{"formula": "InGaZnO4 in the amorphous state", "case": "In atom (bonded to 6 O; 3.89 Å from the defect) at an O vacancy holding one H (charge +1; as H on metal; the missing O was bonded to 2 In and 2 Zn; nearest metals Zn at 1.9 Å, In at 2.0 Å, In at 2.4 Å, Zn at 2.5 Å and Zn at 3.8 Å)", "xc": "HSE06 on r2SCAN geometries", "remark": "such values missed their lab check, which had only other elements; a learned potential made the glass", "quadrupole coupling C_Q of ¹¹⁵In [MHz]": 296}